Calculated properties

* Cd(PF6)Cl in P1: hybrid DFT (HSE06) calculated least direct gap 5.08 eV, calculated band gap with spin-orbit coupling 5.01 eV
* orthorhombic Ag₄Bi₂O₅ in Pnna: r²SCAN shifted to the HSE06 gap onset of direct absorption at 1 per μm 2.97 eV, calculated onset above band gap 0.13 eV, onset of direct absorption at 10 per μm 3.50 eV, direct absorption at 589 nm 0.00 per μm, efficiency of an ideal solar cell 0.5 μm thick by direct absorption 4.6 %
* monoclinic Sc₅VN₆ in C2/m: DFT (r2SCAN) nearest neighbours (V–N) 2.15 Å, nearest neighbours (Sc–N) 2.19 Å
* tetragonal SrRhAsF in P4/nmm: DFT (r2SCAN) permittivity at 633 nm (ε1) 9.3, permittivity at 633 nm (ε2) 3.6
* tetragonal V₂MnCoIr₂Al₂ in P-4m2: DFT (r2SCAN) absorption of a small sphere in water (400 to 700 nm) 9.4 μm²/μm³, absorption of a small sphere in water (700 to 1350 nm) 5.7 μm²/μm³
* YTi4Rh5 in P4/mmm: DFT (r2SCAN) mean interband ε2 from 800 to 2500 nm 37
* orthorhombic Ti₃Cu₄Sn₄ in Immm: DFT (r2SCAN) mean Bader charge (Ti) 1.24 e, mean Bader charge (Cu) -0.34 e, mean Bader charge (Sn) -0.59 e
* monoclinic Mo₂(PO₄)(P₂O₇) in C2: hybrid DFT (HSE06) sizes of the largest moments within atomic spheres (Mo) 1.64 μB
* C5H6ClN3O in P21/c: hybrid DFT (HSE06) calculated least direct gap 4.45 eV, calculated band gap with spin-orbit coupling 4.43 eV
* hexagonal PbTe in P6₃/mmc: r²SCAN+rVV10 shifted to the HSE06 gap calculated onset above band gap 0.32 eV, onset of direct absorption at 10 per μm 1.36 eV, direct absorption at 589 nm 88 per μm, efficiency of an ideal solar cell 0.5 μm thick by direct absorption 13.3 %
* C9H19BN4O5 in Cc: r²SCAN+SOC r2SCAN gap with the coupling 4.68 eV
* rhombohedral Li₄Tb₃BiS₈ in R-3m: DFT (r2SCAN) formation energy -1.80 eV/atom
* orthorhombic Zr₂AuZn in Amm2: DFT (r2SCAN) plasma frequency 3.55 eV, rms Fermi velocity 3.20 ×10⁵ m/s, resistivity times mean free path 13.3 ×10⁻¹⁶ Ω m², lowest plasma frequency 2.37 eV, highest plasma frequency 4.06 eV, resistivity times mean free path along best axis 10.3 ×10⁻¹⁶ Ω m²
* Ag3Br2F in Cmc21: DFT (r2SCAN) formation energy -0.68 eV/atom
* hexagonal K₃CmSi₂O₇ in P6₃/mmc: DFT (r2SCAN) electron density of states mass 0.38 m_e, effective density of conduction states at 300 K 5.9e+18 per cm³, distance to the next conduction band of its spin 0.51 eV, distance to the conduction bottom of the other spin 0.06 eV, hole mass 6.4 m_e, hole density of states mass 7.5 m_e
* orthorhombic CsK₂PdO₂ in Pnnm: r²SCAN+rVV10 shifted to the HSE06 gap refractive index at 589 nm (along a) 1.68, refractive index at 589 nm (along b) 2.02, refractive index at 589 nm (along c) 1.71